Calculated properties

formula, case, method, remark, nuclear quadrupole interaction constant C_Q(¹¹⁵In) [MHz]
amorphous InGaZnO4, "In atom (bonded to 6 O; 3.63 Å from the defect) at an O vacancy holding one H (charge -1; as H on metal; the missing O was bonded to 1 In and 3 Ga; nearest metals Ga at 2.0 Å, Ga at 2.2 Å, Ga at 2.5 Å, In at 2.5 Å and In at 2.9 Å)", HSE06 on r²SCAN geometries, "such values missed their lab check, which had only other elements; a learned potential made the glass; metals trap two of the electrons, and in HSE06 such forms are almost never as stable as charge +1", 238